Calculated properties

Within LAK, Ag5AuIn2 [C222] (uniaxial ε_[010] = +1.6%, ε⊥ = 0) (remark: doubtful: the k-mesh, or the interpolation on it, may be too coarse) is found to have an average DOS within approximately ±0.2 eV of the Fermi level of 0.280 states/eV per atom.